DFT results

compound & symmetry & theory & remark & result \\
\hline
ScIn3S6 & R3 & HSE06 hybrid DFT & - & lattice thermal conductivity along a at 300 K by the Boltzmann equation in HSE06 2.42 W/(m K); lattice thermal conductivity along b at 300 K by the Boltzmann equation in HSE06 2.42 W/(m K); lattice thermal conductivity along c at 300 K by the Boltzmann equation in HSE06 2.87 W/(m K); free path beyond which half of the heat is carried at 300 K by the Boltzmann equation in HSE06 52.0 nm; mean lattice thermal conductivity with one isotope of each element at 300 K by the Boltzmann equation in HSE06 2.57 W/(m K); share of the heat-carrying phonons' scattering that is by four-phonon collisions at 300 K by the Boltzmann equation in HSE06 7.3 % \\
Al2CoFe4 & R-3m & r2SCAN meta-GGA & - & bulk modulus 156 GPa \\
Pd2SrSi2 & I4/mmm & phonons alone in r2SCAN, at 300 K & - & mean free path of electrons at 300 K in r2SCAN, with any correction for spin-orbit coupling 5.4 nm; phonon-limited resistivity at 300 K 23.02 μΩ cm \\
TaO & Pm-3m & r2SCAN meta-GGA & - & formation energy -2.16 eV per atom \\
RuNiEr & Imma & r2SCAN meta-GGA & - & formation energy -0.43 eV per atom \\
GePo2O6(10-2) surface & P2_1/c & r2SCAN meta-GGA & - & surface energy 0.69 J/m² \\
Mo2PrSi2C & P4/mmm & r2SCAN+rVV10, for the best-conducting or the mean polarisation & above a zero of ε1 at 1.11 eV that is too damped to count & energy of the lowest plasmon for the best-conducting or the mean polarisation 17.44 eV \\
Ga2CoFe5 & Pbam & r2SCAN meta-GGA & - & net magnetic moment 1.78 μB per atom \\
Sr2AmZrO6 & P4/mmm & r2SCAN meta-GGA & - & net magnetic moment 0.00 μB per atom \\
NbTeSe & P3m1 & vdW-DF3-opt2 & - & formation energy -0.64 eV per atom \\
Nb2HfO7 & Pa-3 & HSE06 hybrid DFT & - & calculated least direct gap 5.39 eV; density 4.06 g/cm³; energy above competing phases 31 meV/atom \\
Nb2Bi2BaO9 & I4/mmm & HSE06 hybrid DFT & - & calculated least direct gap 3.24 eV; density 7.72 g/cm³ \\
AlCo2Fe2 & R-3m & r2SCAN+DMFT at 600 K with a fixed double counting, paramagnetic, from the conductivity under 0.5 eV & - & plasma energy of the conductivity under 0.5 eV by DMFT 4.13 eV \\
MnSiO3 clinopyroxene & - & r2SCAN+U & - & net magnetic moment 0.00 μB per atom \\
Al2Co4FeCr & R-3m & r2SCAN meta-GGA & - & mean screening shift of Co 2p3/2 -0.05 eV \\
Au2SrO4 & I4_1/a & r2SCAN meta-GGA & - & electronic permittivity 5.84; lowest optical vibration at Γ 104 cm⁻¹; highest vibration at Γ, with the longitudinal shift 674 cm⁻¹ \\